We ran r²SCAN, averaged at 300 K on Sr2CdSi2O7 (P-421m) and found that its direction-averaged hole mass is 3.29 mₑ. When V2OBr4 (C2/m) is calculated with r²SCAN+rVV10, averaged at 300 K, the direction-averaged hole mass is 6.26 mₑ.